DFT results

We ran r2SCAN on a dilute Ta solute in Zr5TiN6 (C2/m) and found that its ΔH_sol(Ta) is -1.35 eV, its Ta dissolution enthalpy under solute-saturated conditions is 0.34 eV and its Ta impurity relaxation volume Ω_rel is 1.3 Å³.
We ran r2SCAN on a dilute Ta solute in Hf6CN5 (C2/m) and found that its ΔH_sol(Ta) is -0.52 eV, its Ta dissolution enthalpy under solute-saturated conditions is 0.50 eV and its Ta impurity relaxation volume Ω_rel is -2.1 Å³.
When a dilute Ta solute in titanium nitride (Ti3N) (R-3c) is calculated with r2SCAN, the ΔH_sol(Ta) is 0.30 eV, the Ta dissolution enthalpy under solute-saturated conditions is 0.30 eV and the Ta impurity relaxation volume Ω_rel is 1.2 Å³.
We ran r2SCAN on a dilute Ta solute in Ti2Rh5Al (Pbam) and found that its ΔH_sol(Ta) is -1.75 eV, its Ta dissolution enthalpy under solute-saturated conditions is -0.07 eV and its Ta impurity relaxation volume Ω_rel is 2.5 Å³.
We ran r2SCAN on a dilute Ta solute in titanium gallium nitride (Ti4GaN2) (Cmcm) and found that its ΔH_sol(Ta) is 0.11 eV, its Ta dissolution enthalpy under solute-saturated conditions is 0.21 eV and its Ta impurity relaxation volume Ω_rel is 1.6 Å³.
We ran r2SCAN on a dilute Ta solute in Hf3TiN (C2/m) and found that its ΔH_sol(Ta) is 0.15 eV, its Ta dissolution enthalpy under solute-saturated conditions is 0.15 eV and its Ta impurity relaxation volume Ω_rel is 0.3 Å³.
We ran r2SCAN on a dilute Ta solute in intermetallic Zr3Ru4Ga (P4/mmm) and found that its ΔH_sol(Ta) is -1.23 eV, its Ta dissolution enthalpy under solute-saturated conditions is 0.49 eV and its Ta impurity relaxation volume Ω_rel is -3.3 Å³.
When a dilute Ta solute in alpha-diniobium carbide (Pnma) is calculated with r2SCAN, the ΔH_sol(Ta) is -0.48 eV, the Ta dissolution enthalpy under solute-saturated conditions is -0.03 eV and the Ta impurity relaxation volume Ω_rel is -0.4 Å³.
We ran r2SCAN on a dilute Ta solute in scandium hafnium nitride (ScHf5N4) (C2/m) and found that its ΔH_sol(Ta) is 0.63 eV, its Ta dissolution enthalpy under solute-saturated conditions is 0.63 eV and its Ta impurity relaxation volume Ω_rel is -3.6 Å³.
We ran r2SCAN on a dilute Ta solute in scandium hafnium nitride (ScHf5N5) (C2/m) and found that its ΔH_sol(Ta) is 0.42 eV, its Ta dissolution enthalpy under solute-saturated conditions is 0.42 eV and its Ta impurity relaxation volume Ω_rel is -3.1 Å³.
We ran r2SCAN on a dilute Ta solute in scandium zirconium nitride (ScZr3N) (Pm-3m) and found that its ΔH_sol(Ta) is -0.10 eV, its Ta dissolution enthalpy under solute-saturated conditions is -0.10 eV and its Ta impurity relaxation volume Ω_rel is -4.4 Å³.